Within r2SCAN, YNbRu2 (space group P4/mmm) is found to have a volume-normalized absorption cross section of a small nanosphere in water (400–700 nm) of 9.6 μm²/μm³ and a volume-normalized absorption cross section of a small nanosphere in water (700–1350 nm) of 4.2 μm²/μm³.